- the reaction CH3C(CH3)CH3* → CH3C(CH2)CH3* + H* on Ru(10-11): r2SCAN+rVV10//rev-vdW-DF2 (remark: not checked against measurements) reaction energy (each species adsorbed separately) -0.99 eV